First-principles data

Formula & Space group & Theory & Remark & Alloy formation enthalpy from the C2/m parent compounds CsAsH and RbAsH [meV per atom] \\
\hline
CsRb3As4H4 & P1 & SOGGA11-X & doubtful: it includes the strain energy of another functional's geometry & 4.866 \\